First-principles data

Cd4ZnSTe4(1 0 0) slab (No. 44), 6.7 Å thick film
functional: GGA-PBEsol
mean NN distance: 2.644 Å
minimum interatomic distance: 2.494 Å